Simulation summary

Calculations on Y4Hf5N10 (space group Cm) with DFT (r2SCAN) yield an incompressibility of 198 GPa.

Calculations on GaBO3 (space group No. 15) with DFT (r2SCAN) yield an incompressibility of 56 GPa.

Calculations on PbB2O4 (space group No. 60) with DFT (r2SCAN) yield an incompressibility of 57 GPa.

With DFT (r2SCAN), we obtain for Al4SnO8 (space group C2/m) an incompressibility of 162 GPa.

Calculations on TiHfGe2SbTe (space group No. 129) with r²SCAN+rVV10 yield an incompressibility of 103 GPa.

Calculations on Al4Cu3TlO12 (space group No. 204) with DFT (r2SCAN) yield an incompressibility of 229 GPa.

With DFT (r2SCAN), we obtain for Al4Fe3Mn (space group No. 123) an incompressibility of 130 GPa.

Calculations on Pt20Co10BP4 (space group No. 83) with DFT (r2SCAN) yield an incompressibility of 224 GPa.